Computed values

In-Ga-O in the amorphous phase (In:Ga at. ratio 1:1), In atom (with a share of the trapped electrons; neighbours O at 2.03, 2.11 and 2.27 Å; nearest metal In at 2.73 Å; 4.74 Å from the defect) at interstitial H (charge -1; as a hydroxyl; nearest metals Ga at 2.4 Å, Ga at 2.6 Å, Ga at 2.6 Å, In at 2.7 Å and In at 3.4 Å); LAK on r²SCAN geometries (remark: such values missed their lab check, which had only other elements; a learned potential made the glass; metals trap two of the electrons, and in HSE06 such forms are almost never as stable as charge +1); C_Q(¹¹⁵In): 330 MHz; η (EFG): 0.62
amorphous In-Ga-Zn-O (In:Ga:Zn = 4:1:1), In atom (bonded to 6 O at 2.07 to 2.49 Å), no defects, quench #7; LAK on r²SCAN geometries (remark: such values missed their lab check, which had only other elements; a learned potential made the glass); C_Q(¹¹⁵In): 214 MHz
In-Zn-O in the amorphous phase (In:Zn at. ratio 2:1), In atom (bonded to 5 O; 2.54 Å from the defect) at an O vacancy (charge 0; the missing O was bonded to 3 In; nearest metals In at 1.9 Å, In at 2.0 Å, In at 2.5 Å, Zn at 3.0 Å and Zn at 3.1 Å); r²SCAN (remark: such values missed their lab check, which had only other elements; a learned potential made the glass); C_Q(¹¹⁵In): 218 MHz; η (EFG): 0.24
amorphous In-Ga-Zn-O (In:Ga:Zn = 1:4:1), In atom (bonded to 6 O; 3.40 Å from the defect) at interstitial H (charge +1; as a hydroxyl; nearest metals Ga at 2.4 Å, Zn at 2.5 Å, Ga at 3.1 Å, Ga at 3.2 Å and Ga at 3.3 Å); LAK on r²SCAN geometries (remark: such values missed their lab check, which had only other elements; a learned potential made the glass; includes a lasting rearrangement of the glass); C_Q(¹¹⁵In): -200 MHz